Simulation summary

SrRh3Si2 (#191) was studied in r²SCAN, where its volumetric mass density equals 7.51 g/cc, its energy relative to the most stable decomposition products equals -59 meV atom⁻¹, its crystal binding energy relative to isolated atoms equals 5.51 eV/atom and its electronic DOS g(EF) equals 0.29 per eV per atom.
Within r²SCAN, BaPbTc2O6 (#225) is found to have a volumetric mass density of 8.20 g/cc, an energy relative to the most stable decomposition products of 7 meV atom⁻¹ and a crystal binding energy relative to isolated atoms of 5.39 eV/atom.
SrZn2Sn2 (#129) was studied in r²SCAN, where its volumetric mass density equals 6.21 g/cc, its energy relative to the most stable decomposition products equals -1 meV atom⁻¹, its crystal binding energy relative to isolated atoms equals 2.65 eV/atom and its electronic DOS g(EF) equals 0.21 per eV per atom.
Within r²SCAN+rVV10, Y7As3Te3Cl6 (#8) is found to have a volumetric mass density of 4.17 g/cc and a crystal binding energy relative to isolated atoms of 4.97 eV/atom.